Crystal; Space group; Case; Theory; Result
Cd1 Ga2 Mg1 Pt4; Cmmm; -; HSE; computed energy band gap 0.00 eV
ordered SnSe₀.₇₅Te₀.₂₅; -; two-dimensional crystal, biaxially strained in plane by +0.75%; HSE; ionization potential 4.72 eV
Fe1 Pd6 Ru1; P4/mmm; -; MACE-MPA-0 (machine-learned potential); "c44 112.1 GPa; Poisson's ratio (Voigt–Reuss–Hill average) 0.307; vL (polycrystal) 5.067 km/s; transverse acoustic velocity vT in polycrystalline form 2.674 km/s; ΘD (elastic) 361.9 K"
Cr1 Cs1 O6 S1; P312; ↑↑↓ spin order; PBEsol+U; total magnetic moment per atom 0.04 μB/atom
Sc4GeTe3; Cmmm; Cmmm order; GGA-PBEsol; density of states N(E) averaged over approximately EF ± 0.4 eV 0.477 states/eV per atom
Al4 Nb3; Immm; -; rMS-RPBEl; average volume per atom 16.7 A^3/atom
In1 Mg1 Rb1 Te2; Cmme; -; HSE; density of states N(E) averaged over approximately EF ± 0.2 eV 0.067 states/eV per atom
ordered Hg₀.₂₅Cd₀.₇₅S; R3m; -; GGA-PBEsol; "c13 44.12 GPa; c33 95.03 GPa; c44 14.75 GPa; Poisson's ratio (Voigt–Reuss–Hill average) 0.372; vL (polycrystal) 3.900 km/s; transverse acoustic velocity vT in polycrystalline form 1.758 km/s"